With r2SCAN meta-GGA, we obtain for hexagonal Ti3PbC2 (space group P6_3/mmc) a calculated band gap Eg of 0.00 eV.
With r2SCAN meta-GGA, we obtain for Sr4Pd3P (space group Pmm2) a calculated band gap Eg of 0.00 eV.